DFT results

With DFT (PBE), we obtain for the V_{Al}^0 defect in 2H-CuAlO2 (P63/mmc) (-2.4% biaxial strain in the (0001) plane, 32-atom supercell) a net μ_spin per cell of 3 μB and a highest spin magnetic moment among all atomic sites of 0.244 μB.

Calculations on the V_{Ta}^0 defect in ferroelectric LiTaO3 (40-atom cell, μ_i = μ_i(pure element)) with MACE-MPA-0+D3(BJ) (machine-learned potential) yield a formation energy of 17.97 eV.

With PBE+D3(BJ), we obtain for a sheet of rhombohedral GaTe (gallium telluride) (R3m) (thickness of 2 layers) an energy of cleavage of 0.33 J/m².

With r2SCAN meta-GGA, we obtain for the Ti_{Hf}^0 defect (site 3 of 4) in monoclinic Hf4TiC2N3 (Cm) (periodic cell with 30 atoms) a mean outward displacement of first-shell atoms from the defect site of -0.030 Å and a largest atomic shift in the host crystal of 0.090 Å.

With MACE-MPA-0 (machine-learned potential), we obtain for the (110) face of tetragonal Sc2GaAlN4 (scandium gallium aluminum nitride) (P4/mmm) (film thickness 6.5 Å) a surface energy per unit area of 0.91 J/m².

With DFT (PBEsol), we obtain for the Sn_{Ge}^0 defect (next to 4 Ge) in tetragonal SnGe3 (tin germanide) (P-4m2) (periodic cell with 32 atoms) a density of electronic states g(E) within roughly 0.4 eV on either side of the Fermi level of 0.066 states/eV per atom.

Calculations on a (001) film of ZrSiO4 (approx. thickness 8 Å, S instead of the outermost O) with DFT-LDA yield a valence band maximum below the vacuum level of 6.10 eV.

Calculations on PbZrS3 (Pnma) with DFT-LDA yield a formation enthalpy of -1.27 eV/atom.

Calculations on the V_{Zr}^0 defect in orthorhombic ZrTiSi2 (zirconium titanium silicide) (Pmc21) (32-atom cell, μ_i = μ_i(pure element)) with r2SCAN meta-GGA yield a formation energy of 3.77 eV.

With DFT (PBE), we obtain for rutile VO2 an a-axis lattice constant of 4.585 Å and a c of 2.840 Å. As measured, VO2 (P42/mnm) has a = 4.53, c = 2.869 Å (VO2 (R), rutile, polycrystal).

Calculations on the As_{Si} defect in orthorhombic TiGeSi (F222) (1-in-12 replacement) with r2SCAN meta-GGA yield a ΔE_sub of -0.17 eV.

With r2SCAN meta-GGA, we obtain for orthorhombic GaAl5As6 (gallium aluminum arsenide) (Pmm2) an a-axis lattice constant of 4.016 Å, a b of 12.05 Å, a c of 5.670 Å, a theoretical density of 3.960 g/cm3, an average nearest-neighbor distance of 2.457 Å and an average distance d_avg from Ga to the 4 nearest atoms of 2.459 Å.